tetragonal CuIr₂W [I4/mmm]
functional: MACE-MPA-0 (machine-learned potential)
elastic tensor component C44: 147.0 GPa
ν_VRH: 0.318
polycrystalline P-wave velocity: 5.058 km/s
transverse sound velocity vt of the polycrystalline aggregate: 2.612 km/s
Debye temperature (elastic): 360.2 K

rhombohedral IrKS₂ [R3m], -1.5% uniaxial strain along [0001]
functional: PBEsol
remark: without LO-TO splitting
highest-frequency Γ mode without LO–TO splitting: 346 cm⁻¹

trigonal Zr₃SSe₅ [P3m1]
functional: HSE06+D3(BJ)
calculated band gap Eg: 0.66 eV

Cs3AuCl2 [I4/mmm]
functional: r²SCAN
mean atomic volume: 44.5 A^3/atom

monoclinic ordered Rb₀.₅Cs₀.₅ISe₃ [Pm]
functional: r²SCAN
remark: doubtful: the gap is so narrow that the bands may be inverted
reciprocal of the direction-averaged inverse hole effective mass: 0.972 m_e

tetragonal V₅Ta₂ [I4/mmm]
functional: PBEsol
mean atomic volume: 14.4 A^3/atom

orthorhombic CuPdRhTi [Pmmm]
functional: PBEsol
bulk elastic modulus: 211 GPa

monoclinic ordered K₀.₅Rb₀.₅IO₃ [Pm]
functional: HSE06+BSE
real part of the complex refractive index at 589 nm with excitonic effects: 2.049